DFT-PBE run on Ga2AlAs3 [P3m1] finished: bulk modulus = 63 GPa
GFN1-xTB (tight binding) run on Nb2S5 [I4/mmm] finished: volume = 32.5 Å³/atom
PBE+rVV10L run on LuNaSSe [I41md], +1.5% uniaxial strain along [110] finished: mean electron mass = 0.37 m_e
DFT-PBEsol run on CoPt2NiAl4 [Amm2], +4.5% biaxial strain in the (001) plane finished: density of states within about 0.2 eV of the Fermi level = 0.579 states/eV per atom, energy relative to the unstrained cell = 42.50 meV/atom, mean in-plane stress, positive in tension = 11.05 GPa
SevenNet-0 (machine-learned potential) run on Zn3SeTe2 [P3m1] finished: volume = 27.6 Å³/atom
DFT-PBE run on SrSnS3 [Pnma] finished: hole mass (harmonic mean over directions) = 0.823 m_e
DFT (r2SCAN) run on vanadium pentasulfide (V2S5) [P2/m], at 1.5 GPa finished: theoretical band gap = 0.00 eV
DFT-PBEsol run on InGaAs2 [P-4m2], on the lattice of InGaSb2 finished: bulk modulus = 17 GPa
DFT-PBEsol run on Mg2AgZn [Fm-3m], at 8 GPa finished: density of states within about 0.2 eV of the Fermi level = 0.253 states/eV per atom, mean Fermi velocity = 12.98 10⁵ m/s
DFT-PBE run on CuZr [Pm-3m] finished: density of states within about 0.2 eV of the Fermi level = 1.406 states/eV per atom, mean Fermi velocity = 2.920 10⁵ m/s
DFT-PBE run on Sc4O3Se3, 2D slab finished: energy of formation = -2.41 eV/atom
PBE+D3(BJ) run on cinnabar-phase cadmium telluride, +0.75% biaxial strain in the (0001) plane finished: energy relative to the unstrained cell = 0.396 meV/atom, mean in-plane stress, positive in tension = 0.294 GPa